Simulation summary

When SnMg2GeO6 in R3, No. 146 is calculated with GGA-PBEsol, the Voigt–Reuss–Hill shear modulus is 86.61 GPa, the polycrystalline Young's modulus (Hill) is 220.0 GPa, the c11 is 317.0 GPa, the c12 is 129.8 GPa and the c13 is 79.88 GPa.
We ran WC on TaW3 in P2/m, No. 10 and found that its density of states within about 0.2 eV of the Fermi energy is 0.358 states/eV per atom and its Fermi velocity averaged over the Fermi surface is 7.549 10⁵ m/s.